Simulation summary

compound & symmetry & system & theory & remark & result & lab value \\
\hline
PtCoSi$_{2}$(1 0 0) slab & Pmn2$_{1}$ & 5.1-Å-thick slab & GGA-PBEsol & - & calculated VBM–CBM gap 0.0 eV & - \\
NaYF4 & - & (11-20) film, about 8 Å thick ({110} on the underlying cubic axes) & LDA & - & VBM depth below vacuum 7.7 eV & - \\
SnHfS$_{2}$Se$_{2}$ & Cm & isolated sheet, 2 layers thick & LDA & - & DOS within ~0.2 eV of E$_{F}$ 0.201 states/eV per atom & - \\
Ag$_{2}$Na$_{3}$Cl$_{5}$ & Immm & - & GGA-PBEsol & - & cell parameter a 3.933 angstrom; b lattice parameter 5.524 angstrom; c lattice constant 19.43 angstrom; mass density 3.635 g/cm^3; mean nearest-neighbor separation 2.749 angstrom; shortest interatomic contact 2.738 angstrom & - \\
MoSe$_{2}$ & - & Fe$_{\mathrm{Mo}}$ in a sheet, 25% Fe-doped & GGA-PBE & - & calculated E$_{gap}$ (HOMO-LUMO) 0.023 eV & - \\
W$_{3}$NbSe$_{8}$ & Pmm2 & neutral Nb$_{\mathrm{W}}$ (site 1 of 3), 24-atom cell, μ$_{i}$ = μ$_{i}$(pure element) & r²SCAN+rVV10 & doubtful: it includes the strain energy of another functional's geometry & ΔE$_{f}$ -1.0 eV & - \\
Pb$_{3}$Mg(11$\bar{2}$0) slab & P$\bar{6}$m2 & 5.3-Å-thick slab & GGA-PBEsol & doubtful & DOS within ~0.2 eV of E$_{F}$ 0.492 states/eV per atom & - \\
cubic SrHfO3 & Pm-3m & - & HSE & - & calculated maximum gap around the Fermi energy 5.197 eV; calculated E$_{gap}$ (HOMO-LUMO) 5.197 eV & band gap = 6.1 eV (cubic perovskite) \\
TiSiC$_{2}$ & P3m1 & neutral Si$_{\mathrm{Ti}}$ (site 2 of 2), 32-atom cell, μ$_{i}$ = μ$_{i}$(pure element) & LDA & doubtful: it includes the strain energy of another functional's geometry & ΔE$_{f}$ 0.5 eV & - \\
cristobalite-like GeSe$_{2}$(1 1 0) slab & I$\bar{4}$2d & 10.2-Å-thick slab & GGA-PBE & doubtful: it includes the strain energy of another functional's geometry & surface energy 0.4 J/m² & - \\
Pt2Ga3 & P-3m1 & (0001) surface, 10.5 Å film & r²SCAN & - & workfunction 4.4 eV & - \\
CdMgS$_{2}$(11$\bar{2}$0) slab & P3m1 & 8.2-Å-thick slab & r²SCAN & doubtful: it includes the strain energy of another functional's geometry & surface energy 0.5 J/m² & - \\
4H-SiC & P63mc & B substituting for C (site 2 of 2), under -1% of biaxial strain in the (0001) plane, 1 in 16 & MACE-MPA-0 (machine-learned potential) & - & energy of substitution 1.8 eV & - \\
SnHfN$_{2}$Cl$_{2}$ & - & isolated sheet & GGA-PBE & - & enthalpy of formation -1.0 eV/atom & - \\
TiCl$_{4}$ & P2/c & - & PBE+D3(BJ) & - & mass density 2.507 g/cm^3; mean nearest-neighbor separation 2.256 angstrom; cell parameter a 6.136 angstrom; b lattice parameter 7.258 angstrom; c lattice constant 5.921 angstrom; conventional unit-cell parameter β 107.7 degrees & TiCl4 (P21/c): density = 2.06 g/cm³ (solid state) \\
Sn2SSe3 & P21/m & - & LAK & - & CBM effective mass 0.37 m0 & - \\